Computed values

1. gaseous Mo(CO)4(PH3), name: tetracarbonyl(phosphine)molybdenum: ωB97X-D3(BJ) widest angle at molybdenum between Mo–C and Mo–P bonds 179 deg
2. gaseous Mo(CO)4(PMe3)⁺, doublet, cation of: tetracarbonyl(trimethylphosphine)molybdenum: ωB97X-D3(BJ) widest angle at molybdenum between Mo–C and Mo–P bonds 175 deg
3. gaseous Mo(CO)3(PMe3)⁺, doublet, cation of: tricarbonyl(trimethylphosphine)molybdenum: ωB97X-D3(BJ) widest angle at molybdenum between Mo–C and Mo–P bonds 89 deg
4. gaseous Mo(CO)4(PH3)⁺, doublet, cation of: tetracarbonyl(phosphine)molybdenum: ωB97X-D3(BJ) widest angle at molybdenum between Mo–C and Mo–P bonds 178 deg